DFT results

With PBEsol+SOC, we obtain for a nickel dopant on a tungsten site in cubic WO3 (1 out of 8) (remark: doubtful: the moment doesn't fit the electron count, so bands are partly filled on this k-mesh) a computed occupied-unoccupied gap of 0.000 eV.
With PBEsol, we obtain for intermetallic Mo2Ir5Pt in Amm2 an average volume per atom of 14.3 Å³/atom.
Calculations on a germanium dopant on a gallium site in intermetallic YPdGa2 in Cmcm (1 out of 16) with PBEsol yield a substitution energy of -0.11 eV.
With HSE06, we obtain for a (010) film of intermetallic Ta3Mo2Rh (thickness ≈ 13 Å, indexed as {110} in the underlying cubic cell, Cr substituted for the outermost Mo) a density of states within about 0.2 eV of the Fermi energy of 0.510 states/eV per atom, a spin polarization near the Fermi level of -33.55 % and a maximum spin magnetic moment on a single atom of 2.986 μB.
Calculations on Zr2SeS3 in Pm with r2SCAN+D3(BJ) yield an average volume per atom of 23.5 Å³/atom.
Calculations on intermetallic Ti2NbCo in Cmmm with r2SCAN yield a density of states within about 0.4 eV of the Fermi energy of 0.988 states/eV per atom, a shear modulus (VRH average) of 47.80 GPa, a Young's modulus E in the Hill approximation of 130.5 GPa, a Hill-averaged Poisson ratio of 0.365, a polycrystalline longitudinal elastic wave velocity vl of 5.762 km/s and a transverse acoustic velocity vT in polycrystalline form of 2.656 km/s.
Calculations on Zr2Ti3Si4 in P21/c with r2SCAN yield a shortest interatomic distance d_min of 2.409 Å.
With r2SCAN, we obtain for ordered Zr2Al0.75In0.25 in Imm2 an average volume per atom of 21.0 Å³/atom.